Compound, Symmetry, System, experiment, Functional, Result
C₁₂H₈AgN₅Se₃, C2, -, -, r2SCAN+D3(BJ), mass density 2.532 g cm⁻³; ⟨dNN⟩ 1.288 Å; length of lattice vector a 24.97 Å; b-axis lattice constant 6.355 Å; unit-cell edge length c 4.694 Å; β angle of the conventional unit cell 93.04 °
As3 N1 Ru2, Pm, -, -, r2SCAN meta-GGA, mass density 8.221 g cm⁻³; ⟨dNN⟩ 2.216 Å; length of lattice vector a 5.093 Å; b-axis lattice constant 2.935 Å; unit-cell edge length c 5.964 Å; β angle of the conventional unit cell 92.60 °
Fe2Pt4SeS3, Cm, -, -, r2SCAN meta-GGA, mass density 11.67 g cm⁻³; ⟨dNN⟩ 2.230 Å; length of lattice vector a 11.65 Å; b-axis lattice constant 5.177 Å; unit-cell edge length c 5.784 Å; β angle of the conventional unit cell 119.4 °
Ti2Co3Al, R-3m, -, -, DFT (PBEsol), mass density 6.687 g cm⁻³; ⟨dNN⟩ 2.459 Å; length of lattice vector a 4.793 Å; unit-cell edge length c 11.22 Å; Al-site bond length averaged over the 6 nearest neighbours 2.326 Å
Ir7 Sn1, Fm-3m, -, -, r2SCAN meta-GGA, mass density 20.46 g cm⁻³; ⟨dNN⟩ 2.759 Å; length of lattice vector a 7.805 Å; Sn-site bond length averaged over the 12 nearest neighbours 2.759 Å
Cs2PbHfSe4, P2/m, -, -, DFT (PBEsol), mass density 6.449 g cm⁻³; ⟨dNN⟩ 2.937 Å; length of lattice vector a 7.476 Å; b-axis lattice constant 4.106 Å; unit-cell edge length c 8.421 Å; β angle of the conventional unit cell 105.5 °
Hf3SnO8, R-3m, -, -, r2SCAN meta-GGA, mass density 10.11 g cm⁻³; ⟨dNN⟩ 2.177 Å; length of lattice vector a 3.546 Å; unit-cell edge length c 35.41 Å; Sn-site bond length averaged over the 8 nearest neighbours 2.196 Å
NiCoAl4, P3m1, -, -, r2SCAN meta-GGA, mass density 4.668 g cm⁻³; ⟨dNN⟩ 2.501 Å; length of lattice vector a 2.762 Å; unit-cell edge length c 12.15 Å; Co-site bond length averaged over the 12 nearest neighbours 2.610 Å
Ir1 Ta4, I4/m, -, -, r2SCAN meta-GGA, mass density 17.79 g cm⁻³; ⟨dNN⟩ 2.798 Å; length of lattice vector a 7.174 Å; unit-cell edge length c 3.322 Å; Ir-site bond length averaged over the 8 nearest neighbours 2.798 Å
Au1 Sn1, P6/mmm, -, "Au1 Sn1 (δ, P63/mmc): density = 11700 kg/m³", r2SCAN meta-GGA, mass density 10.79 g cm⁻³; ⟨dNN⟩ 2.886 Å; length of lattice vector a 6.145 Å; unit-cell edge length c 4.457 Å; Au-site bond length averaged over the 10 nearest neighbours 2.983 Å
ordered Cd₀.₂₅Hg₀.₇₅S, R3m, -, -, r2SCAN meta-GGA, mass density 6.724 g cm⁻³; ⟨dNN⟩ 2.563 Å; length of lattice vector a 4.192 Å; unit-cell edge length c 41.00 Å; S-site bond length averaged over the 4 nearest neighbours 2.566 Å
Fe5 Ni4 Si3, Imm2, "Imm2-ordered, unlike-pair fraction 50%", -, DFT (PBEsol), mass density 7.816 g cm⁻³; ⟨dNN⟩ 2.372 Å; length of lattice vector a 3.947 Å; b-axis lattice constant 11.88 Å; unit-cell edge length c 5.423 Å
Ag1 Al1 O8 S2, C2/m, -, -, r2SCAN meta-GGA, mass density 3.772 g cm⁻³; ⟨dNN⟩ 1.576 Å; length of lattice vector a 7.908 Å; b-axis lattice constant 5.039 Å; unit-cell edge length c 7.225 Å; β angle of the conventional unit cell 90.92 °
Nb1 Se3, P2₁/m, -, "Nb1 Se3 (monoclinic, Pm): density = 6.406 g/cm³", r2SCAN+D3(BJ), mass density 6.443 g cm⁻³; ⟨dNN⟩ 2.573 Å; length of lattice vector a 5.234 Å; b-axis lattice constant 3.479 Å; unit-cell edge length c 9.420 Å; β angle of the conventional unit cell 97.61 °
Ba1 Mn1 P2 V1, C2, -, -, DFT (PBEsol), mass density 5.477 g cm⁻³; ⟨dNN⟩ 2.487 Å; length of lattice vector a 5.329 Å; b-axis lattice constant 16.00 Å; unit-cell edge length c 7.034 Å; β angle of the conventional unit cell 112.3 °
La4 Nb1 S1 Se2, Fmmm, -, -, r2SCAN meta-GGA, mass density 6.159 g cm⁻³; ⟨dNN⟩ 2.980 Å; length of lattice vector a 8.217 Å; b-axis lattice constant 12.03 Å; unit-cell edge length c 18.30 Å; Nb-site bond length averaged over the 6 nearest neighbours 3.024 Å
Au2 Mn1 Se4 Si1, I-42m, -, -, DFT (PBEsol), mass density 6.951 g cm⁻³; ⟨dNN⟩ 2.404 Å; length of lattice vector a 5.721 Å; unit-cell edge length c 11.57 Å; Au-site bond length averaged over the 4 nearest neighbours 2.563 Å
Pd2 Sb1 Sc1, Fm-3m, -, -, r2SCAN meta-GGA, mass density 8.898 g cm⁻³; ⟨dNN⟩ 2.844 Å; length of lattice vector a 6.568 Å; Sc-site bond length averaged over the 8 nearest neighbours 2.844 Å
ordered Mg₀.₂₅Hg₀.₅Zn₀.₂₅Te, R3m, "R3m-ordered, unlike-pair fraction 30%", -, HSE06 hybrid DFT, mass density 6.235 g cm⁻³; ⟨dNN⟩ 2.760 Å; length of lattice vector a 4.554 Å; unit-cell edge length c 89.08 Å
Bi3 Mg4 Rb1, P4/mmm, -, -, HSE06 hybrid DFT, mass density 5.103 g cm⁻³; ⟨dNN⟩ 3.062 Å; length of lattice vector a 4.795 Å; unit-cell edge length c 11.46 Å; avg. 1NN shell distance (Bi site) 2.972 Å
Bi4 Pb1 S7, Cm, -, "Bi4 Pb1 S7 (monoclinic): density = 6.74 g/cm³ (single crystal, calculated from lattice parameters, composition approximate)", r2SCAN+rVV10, mass density 6.733 g cm⁻³; ⟨dNN⟩ 2.759 Å; length of lattice vector a 13.80 Å; b-axis lattice constant 4.008 Å; unit-cell edge length c 11.63 Å; β angle of the conventional unit cell 103.5 °
As1 La4 S1 Se2, Fmmm, -, -, r2SCAN meta-GGA, mass density 6.083 g cm⁻³; ⟨dNN⟩ 3.003 Å; length of lattice vector a 8.606 Å; b-axis lattice constant 12.14 Å; unit-cell edge length c 17.15 Å; As-site bond length averaged over the 6 nearest neighbours 3.014 Å
F6 Ga1 Ni1, R-3, opposite spins on successive (0001) layers, -, DFT (PBEsol), mass density 4.521 g cm⁻³; ⟨dNN⟩ 1.878 Å
Si2 Zn4 Zr3, P-62m, -, -, r2SCAN meta-GGA, mass density 6.633 g cm⁻³; ⟨dNN⟩ 2.615 Å; length of lattice vector a 6.628 Å; unit-cell edge length c 3.891 Å; Zr-site bond length averaged over the 15 nearest neighbours 3.067 Å